Compound	Symmetry	System	measured	Theory	Result
In3Al2P3As2	No. 160	at 3 gigapascals	-	PBE0	softest optical mode frequency at q = 0 (negative if unstable) 38.42 cm⁻¹
MgYScHfO6	No. 146	-3.6% biaxial strain in (0001), no Poisson relaxation	-	r²SCAN	softest optical mode frequency at q = 0 (negative if unstable) 157.5 cm⁻¹; orientationally averaged electronic relative permittivity ε_r,∞ 4.015; static refractive index n(0) averaged over directions 2.004; double refraction (n_e − n_o) -0.027
ZrFeNiSi2	No. 119	-	-	HSE06	softest optical mode frequency at q = 0 (negative if unstable) 163.1 cm⁻¹
PdZr2	No. 140	-	-	PET-MAD-S 1.6 (machine-learned potential)	softest optical mode frequency at q = 0 (negative if unstable) 94.07 cm⁻¹
delta-Al3Ni2	-	uniaxially strained by -1% along [11-20]	-	MEAM (force field)	softest optical mode frequency at q = 0 (negative if unstable) 202.4 cm⁻¹
wurtzite ZnTe	P63mc	-0.75% biaxial strain in the (10-10) plane	unstrained ZnTe (F-43m): thermal conductivity 0.18 W/(cm K) (300 K, lattice part); unstrained ZnTe (cubic, F-43m): thermal conductivity 0.18 W/(cm K) (300 K)	PBEsol	softest optical mode frequency at q = 0 (negative if unstable) 38.22 cm⁻¹; mean κ_lat (T = 300 K) 17.34 W/mK; in-plane (⊥ c) lattice thermal conductivity at 300 K 17.12 W/mK; c-axis component of the lattice thermal conductivity tensor at 300 K 17.79 W/mK; isotopically pure lattice thermal conductivity κ_pure at 300 K, averaged over x, y and z 18.01 W/mK
PbSO	No. 18	-	-	LDA	softest optical mode frequency at q = 0 (negative if unstable) 17.45 cm⁻¹
Cd4SnSSe4	No. 160	in the Pb4SnSSe4 lattice	-	r²SCAN	softest optical mode frequency at q = 0 (negative if unstable) -31.09 cm⁻¹